DFT results

1. SiTe2 [I-42d], (110) surface, slab thickness = 11.1 Å: DFT-PBEsol γ_surf 0.47 J/m^2
2. potassium indium telluride KInTe2 [I4/mcm], (101) surface, slab thickness = 8.3 Å: MACE-MPA-0 (machine-learned potential) γ_surf 0.29 J/m^2